{"formula": "bare Ru(0001) surface versus a methylated amorphous SiO2 surface used to model SiOCH, with 2.8 Si-CH3 and 1.4 OH per nm²", "case": "initial uptake of bis(ethylcyclopentadienyl)ruthenium after the inhibitor diethyl sulfide (100 Pa; a full layer wherever it stays), precursor at 10 Pa", "xc": "transition-state theory on rev-vdW-DF2//r²SCAN+rVV10 (no better than guessing on published processes)", "remark": "this method missed its lab check on sticking probabilities; first steps on ideal surfaces, not a film's selectivity; one patch of a glass that a learned potential made; the slab may have a lower form; this approach missed its lab check on selectivity; uptake on Ru(0001) is rough; uptake on SiOCH may be too high", "log10 of the Ru(0001)/SiOCH uptake rate ratio at 250 °C": 6.1, "log10 of the Ru(0001)/SiOCH uptake rate ratio at 350 °C": 4.4}